DFT results

At the DFT-r2SCAN level, (0001) cleavage through a layer of substitutional Os on Ru sites in Ru in P63/mmc, no. 194 (3.95 Os atoms/nm² (1 per 4 primitive surface cells), charge-neutral supercell, cleaved between atomic layers 2.13 Å apart) (remark: not checked against measurements) shows a relaxed work of separation W_sep (both surfaces combined) of 5.82 J/m2.

According to DFT-r2SCAN, brittle cleavage parallel to the (110) crystallographic plane of Au in Fm-3m, no. 225 (for a stepped cleave in a cell measuring 2.92 by 8.25 Å) (remark: not checked against measurements) has a relaxed work of separation W_sep for the lowest-energy structure found with r2SCAN (both surfaces combined) of 2.01 J/m2.

According to RPBE on rescaled r²SCAN geometries, brittle cleavage parallel to the (010) crystallographic plane of Si2Ti in Cmcm, no. 63 (C49 phase in the a < c < b setting, cut between layers 1.57 Å apart, Si termination on both surfaces) (remark: not checked against measurements) has a Griffith work of fracture after relaxation in a 1×1 in-plane cell (both fracture surfaces together) of 3.10 J/m2, an ideal work of separation W_sep to create two unrelaxed surfaces of 3.18 J/m2 and a critical stress σc for rigid cleavage, estimated at the r²SCAN peak-stress opening of 25.8 GPa.

At the DFT-r2SCAN level, brittle cleavage parallel to the (11-20) crystallographic plane of CMo in P-6m2, no. 187 (WC-type phase, cut through a 1.46 Å interlayer gap, Mo and C atoms in the outermost plane of each half) (remark: not checked against measurements) shows a Griffith work of fracture after relaxation in a 1×1 in-plane cell (both fracture surfaces together) of 7.12 J/m2, an ideal work of separation W_sep to create two unrelaxed surfaces of 8.13 J/m2, an ideal cleavage strength (rigid separation) of 61.0 GPa, a displacement jump at peak traction of 0.54 Å and an unrelaxed cleavage energy per broken bond of 1.80 eV.

According to DFT-r2SCAN, brittle cleavage parallel to the (110) crystallographic plane of AlTi in P4/mmm, no. 123 (L1_0 structure, cleaved between layers 1.41 Å apart into Al- and Ti-terminated surfaces) (remark: not checked against measurements; r2SCAN probably overstates the clean faces' magnetism) has a Griffith work of fracture after relaxation in a 1×1 in-plane cell (both fracture surfaces together) of 4.13 J/m2, an ideal work of separation W_sep to create two unrelaxed surfaces of 4.22 J/m2, an ideal cleavage strength (rigid separation) of 23.7 GPa, a displacement jump at peak traction of 0.75 Å and an unrelaxed cleavage energy per broken bond of 0.50 eV.

According to r²SCAN+rVV10 on r²SCAN geometries, brittle cleavage parallel to the (210) crystallographic plane of CTi in Fm-3m, no. 225 (for a stepped cleave in a cell measuring 4.33 by 9.68 Å) (remark: not checked against measurements; may depend on the slab's thickness) has a relaxed work of separation W_sep for the lowest-energy structure found with r2SCAN (both surfaces combined) of 6.00 J/m2.

According to r²SCAN+rVV10 on r²SCAN geometries, cleavage on the (111) plane of AlN in F-43m (cut between atomic planes 1.89 Å apart, with Al outermost on one side and N on the other) (remark: not checked against measurements; may depend on the slab's thickness) has a Griffith work of fracture after relaxation in a 1×1 in-plane cell (both fracture surfaces together) of 7.91 J/m2 and an ideal work of separation W_sep to create two unrelaxed surfaces of 8.64 J/m2.

At the PBEsol on rescaled r²SCAN geometries level, cleavage on the (10-10) plane of GaP in P63mc (wurtzite structure, cut between atomic planes 2.22 Å apart, with Ga and P outermost on both sides) (remark: not checked against measurements) shows a Griffith work of fracture after relaxation in a 1×1 in-plane cell (both fracture surfaces together) of 1.516 J/m2, an ideal work of separation W_sep to create two unrelaxed surfaces of 2.43 J/m2 and a critical stress σc for rigid cleavage, estimated at the r²SCAN peak-stress opening of 18.1 GPa.

At the r²SCAN+rVV10 on r²SCAN geometries level, cleavage on the (111) plane of PbS in Fm-3m (cut between atomic planes 1.73 Å apart, with Pb outermost on one side and S on the other) (remark: not checked against measurements; may depend on the slab's thickness) shows a Griffith work of fracture after relaxation in a 1×1 in-plane cell (both fracture surfaces together) of 2.45 J/m2 and an ideal work of separation W_sep to create two unrelaxed surfaces of 3.31 J/m2.

At the rev-vdW-DF2 on rescaled r²SCAN+rVV10 geometries level, cleavage on the (0001) plane of Bi2Se3 in R-3m (tetradymite structure, cut between atomic planes 2.80 Å apart, with Se outermost on both sides) (remark: not checked against measurements) shows a Griffith work of fracture after relaxation in a 1×1 in-plane cell (both fracture surfaces together) of 0.267 J/m2, an ideal work of separation W_sep to create two unrelaxed surfaces of 0.267 J/m2 and an ideal cleavage strength (rigid separation, estimated at the r2SCAN+rVV10 peak-stress opening) of 1.28 GPa.

At the r²SCAN+rVV10 on rescaled PBEsol geometries level, brittle cleavage parallel to the (01-12) crystallographic plane of Co in P63/mmc, no. 194 (bulk interplanar distance at the cut d = 0.97 Å) (remark: not checked against measurements) shows a Griffith work of fracture after relaxation in a 1×1 in-plane cell (both fracture surfaces together) of 5.96 J/m2, an ideal work of separation W_sep to create two unrelaxed surfaces of 6.09 J/m2 and a maximum traction under rigid separation (estimated at the PBEsol peak-traction opening) of 33.8 GPa.

According to RPBE on rescaled r²SCAN geometries, cleavage through a sheet of Mg on Mo sites in the (100) plane of Mo in Im-3m (2.52 Mg per nm² or 1 per 4 primitive cells of the plane, neutral cell, cut between atomic planes 1.58 Å apart) (remark: not checked against measurements; may be of another magnetic state) has a relaxed work of separation W_sep (both surfaces combined) of 5.09 J/m2.

According to PBEsol on rescaled r²SCAN geometries, cleavage on the (100) plane of ZnTe in F-43m (with a stepped cut in a cell of 6.12 × 6.12 Å) (remark: not checked against measurements; the clean faces are a reconstruction, which may need heat to form; may depend on the slab's thickness) has a relaxed work of separation W_sep for the lowest-energy structure found with r2SCAN (both surfaces combined) of 0.923 J/m2.

According to PBEsol on rescaled r²SCAN geometries, brittle cleavage parallel to the (111) crystallographic plane of AlFe in Pm-3m, no. 221 (for a stepped cleave in a cell measuring 4.02 by 6.96 Å) (remark: not checked against measurements) has a relaxed work of separation W_sep for the lowest-energy structure found with r2SCAN (both surfaces combined) of 5.67 J/m2.

According to DFT-r2SCAN, brittle cleavage parallel to the (11-20) crystallographic plane of Ti in P63/mmc, no. 194 (bulk interplanar distance at the cut d = 1.47 Å) (remark: not checked against measurements; a lower magnetic state may have been missed; in r2SCAN the structure is unstable, or nearly so, even before it's strained; r2SCAN probably overstates the clean faces' magnetism) has a Griffith work of fracture after relaxation in a 1×1 in-plane cell (both fracture surfaces together) of 4.05 J/m2, an ideal work of separation W_sep to create two unrelaxed surfaces of 4.19 J/m2 and an unrelaxed cleavage energy per broken bond of 0.51 eV.

According to RPBE on rescaled r²SCAN geometries, cleavage on the (210) plane of Ir in Fm-3m (cut between atomic planes 0.86 Å apart) (remark: not checked against measurements) has a Griffith work of fracture after relaxation in a 1×1 in-plane cell (both fracture surfaces together) of 5.62 J/m2, an ideal work of separation W_sep to create two unrelaxed surfaces of 6.00 J/m2 and a critical stress σc for rigid cleavage, estimated at the r²SCAN peak-stress opening of 36.5 GPa.

According to r²SCAN+rVV10 on r²SCAN geometries, cleavage on the (100) plane of BN in F-43m (with a stepped cut in a cell of 5.11 × 5.11 Å) (remark: not checked against measurements; may depend on the slab's thickness) has a relaxed work of separation W_sep for the lowest-energy structure found with r2SCAN (both surfaces combined) of 10.30 J/m2.

According to HSE06 on r²SCAN geometries, cleavage on the (101) plane of SiO2 in P41212 (α-cristobalite structure, cut between atomic planes 0.43 Å apart, with O outermost on both sides) (remark: not checked against measurements; may depend on the slab's thickness; the slab may have begun to change phase, so it may depend on the thickness; the clean faces are a reconstruction, which may need heat to form) has a Griffith work of fracture after relaxation in a 1×1 in-plane cell (both fracture surfaces together) of 1.697 J/m2.

At the rev-vdW-DF2 on rescaled r²SCAN+rVV10 geometries level, brittle cleavage parallel to the (10-10) crystallographic plane of S2Sn in P-3m1, no. 164 (1T, fracture plane between atomic planes 1.06 Å apart, S termination on both cleaved faces) (remark: not checked against measurements) shows a Griffith work of fracture after relaxation in a 1×1 in-plane cell (both fracture surfaces together) of 1.045 J/m2, an ideal work of separation W_sep to create two unrelaxed surfaces of 1.532 J/m2 and an ideal cleavage strength (rigid separation, estimated at the r2SCAN+rVV10 peak-stress opening) of 10.7 GPa.

According to DFT-r2SCAN, cleavage on the (11-20) plane of Zr in P63/mmc (cut between atomic planes 1.62 Å apart) (remark: not checked against measurements; r2SCAN probably overstates the clean faces' magnetism) has a Griffith work of fracture after relaxation in a 1×1 in-plane cell (both fracture surfaces together) of 3.53 J/m2, an ideal work of separation W_sep to create two unrelaxed surfaces of 3.74 J/m2, an ideal cleavage strength (rigid separation) of 17.4 GPa, a displacement jump at peak traction of 0.8 Å and an unrelaxed cleavage energy per broken bond of 0.56 eV.

According to DFT-r2SCAN, brittle cleavage parallel to the (310) crystallographic plane of Si in Fd-3m, no. 227 (separated into stepped faces in a 10.18 Å by 10.18 Å, 115° simulation cell) (remark: not checked against measurements) has a relaxed work of separation W_sep for the lowest-energy structure found with r2SCAN (both surfaces combined) of 3.30 J/m2.

At the PBEsol on rescaled r²SCAN geometries level, brittle cleavage parallel to the (0001) crystallographic plane of AlCTi2 in P63/mmc, no. 194 (MAX phase, cleaved between atomic planes 2.28 Å apart, Ti-terminated on one side and Al-terminated on the other) (remark: not checked against measurements) shows a Griffith work of fracture after relaxation in a 1×1 in-plane cell (both fracture surfaces together) of 4.05 J/m2, an ideal work of separation W_sep to create two unrelaxed surfaces of 4.09 J/m2 and a critical stress σc for rigid cleavage, estimated at the r²SCAN peak-stress opening of 26.0 GPa.

At the PBEsol on rescaled r²SCAN geometries level, brittle cleavage parallel to the (10-10) crystallographic plane of MoP in P-6m2, no. 187 (WC-type, cleaved between atomic layers 1.87 Å apart to give P- and Mo-terminated surfaces) (remark: not checked against measurements; may be of another magnetic state) shows a Griffith work of fracture after relaxation in a 1×1 in-plane cell (both fracture surfaces together) of 4.38 J/m2, an ideal work of separation W_sep to create two unrelaxed surfaces of 5.38 J/m2 and a critical stress σc for rigid cleavage, estimated at the r²SCAN peak-stress opening of 40.9 GPa.

According to RPBE on rescaled PBEsol geometries, cleavage through a sheet of interstitial H in the (110) plane of Fe in Im-3m (4.55 H per nm² or 1 per 4 primitive cells of the plane, neutral cell, cut between atomic planes 1.97 Å apart) (remark: not checked against measurements) has a relaxed work of separation W_sep (both surfaces combined) of 3.81 J/m2.

According to DFT-r2SCAN, brittle cleavage parallel to the (11-20) crystallographic plane of Re in P63/mmc, no. 194 (bulk interplanar distance at the cut d = 1.38 Å) (remark: not checked against measurements; in r2SCAN the structure is unstable, or nearly so, even before it's strained) has a Griffith work of fracture after relaxation in a 1×1 in-plane cell (both fracture surfaces together) of 6.62 J/m2, an ideal work of separation W_sep to create two unrelaxed surfaces of 7.76 J/m2, an ideal cleavage strength (rigid separation) of 45.0 GPa, a displacement jump at peak traction of 0.6 Å and an unrelaxed cleavage energy per broken bond of 0.86 eV.

According to r²SCAN+rVV10 on r²SCAN geometries, (111) cleavage through a layer of substitutional Ca on Rh sites in Rh in Fm-3m, no. 225 (4.0 Ca atoms/nm² (1 per 4 primitive surface cells), charge-neutral supercell, cleaved between atomic layers 2.19 Å apart) (remark: not checked against measurements; r2SCAN probably overstates the clean faces' magnetism) has a relaxed work of separation W_sep (both surfaces combined) of 4.06 J/m2.

At the RPBE on rescaled r²SCAN geometries level, brittle cleavage parallel to the (11-20) crystallographic plane of Al3Ir in P63/mmc, no. 194 (Na3As-type phase, cut through a 2.13 Å interlayer gap, Ir and Al atoms in the outermost plane of each half) (remark: not checked against measurements) shows a Griffith work of fracture after relaxation in a 1×1 in-plane cell (both fracture surfaces together) of 2.16 J/m2, an ideal work of separation W_sep to create two unrelaxed surfaces of 2.58 J/m2 and a critical stress σc for rigid cleavage, estimated at the r²SCAN peak-stress opening of 21.3 GPa.

At the PBEsol on rescaled r²SCAN geometries level, cleavage on the (001) plane of TaP in I41md (NbAs-type structure, cut between atomic planes 1.90 Å apart, with Ta outermost on one side and P on the other) (remark: not checked against measurements; may be of another magnetic state; the clean faces are a reconstruction, which may need heat to form) shows a Griffith work of fracture after relaxation in a 1×1 in-plane cell (both fracture surfaces together) of 3.88 J/m2.